Calculated properties

We ran HISS on ordered PtTeS0.25Se0.75 [Cm] and found that its computed energy gap is 0.00 eV. We ran hybrid DFT (HSE06) on NaH3N3C3O3Cl [R3m] (-2.25% biaxial strain in the (0001) plane, other dimensions held) and found that its computed energy gap is 6.60 eV. When NbSbP2O10 [P4mm] (+1.6% biaxial strain in the (001) plane) is calculated with hybrid DFT (HSE06), the computed energy gap is 2.94 eV. We ran GW (G0W0@HSE06) on CsZn2BO3Cl2 [R32] (-1.5% biaxial strain in the (0001) plane) and found that its computed energy gap is 6.77 eV.